We ran ωB97M-V//ωB97X-D3(BJ) on the gas-phase DEA reaction Mg(CF3)Cl + e⁻ → Mg(CF3)⁻ + Cl (remark: not checked against measurements) and found that its thermochemical threshold energy at 0 K is 3.18 eV.
When the gas-phase ion-pair formation e⁻ + GaCl2(OPh) → GaCl2⁻ + OPh⁺ + e⁻ is calculated with PBE0-D3(BJ)//ωB97X-D3(BJ) (remark: not checked against measurements), the thermochemical threshold energy at 0 K is 8.48 eV.